DFT results

r2SCAN gives Ni2BiTe [Pbcm] a free-carrier plasma energy without interband screening of 4.42 eV, a minimum principal-axis bare plasma energy ħω_p,min of 4.09 eV, an energy of the lowest plasmon mode of 17.26 eV, a plasmonic quality factor −ε1/ε2 at 633 nm of 0.69, an αs (opaque sample) of 32 % and a visible transmittance T_vis at a film thickness of 10 nm of 33 %.

r2SCAN gives La4TaN5 [I4] a n(N 2p) per atom summed over filled states of 4.0 and an occupied N 2p band center relative to the Fermi level of -3.51 eV.

r2SCAN+rVV10 predicts that C23H27N3O3S [P1, triclinic] has a n(C 2p) per atom summed over filled states of 2.8, an occupied C 2p band centre relative to the VBM of -5.58 eV, a n(H 1s) per atom summed over filled states of 0.6, an occupied H 1s band centre relative to the VBM of -6.30 eV, a n(O 2p) per atom summed over filled states of 4.9 and an occupied O 2p band centre relative to the VBM of -3.66 eV.

r2SCAN predicts that LiSrPdAs2 [I-4m2, tetragonal] has a DOS at EF of 0.26 per eV per atom.

r2SCAN predicts that CaScAu2Ga2 [P-3m1] has a mean Bader charge on calcium atoms of 1.45 e, a mean Bader charge on scandium atoms of 1.61 e, a mean Bader charge on gold atoms of -1.50 e and a mean Bader charge on gallium atoms of -0.03 e.

r2SCAN+rVV10 predicts that NaZn2InTe4 [I-42m, tetragonal] has a splitting of the top two valence bands of 0.00 eV.

r2SCAN shifted to the HSE06 gap gives Ba2Mg12Sn7 [P-3, trigonal] a RI (long-wavelength limit) of 4.78, an optical dielectric constant of 22.8, a refractive index n (λ = 589 nm) of 5.20, a zero-frequency electronic birefringence Δn(0) of 0.094, a Δn at 589 nm of 0.428 and an absorption threshold for vertical transitions at α = 1 μm⁻¹ of 0.60 eV.

HSE06 predicts that CaBe2Ge2-type SrPd2Sb2 has a calculated band gap of 0.0 eV. Experiment gives SrPd2Sb2 (P4/nmm) a band gap of 0 eV (CaBe2Ge2 type, a metal, no gap).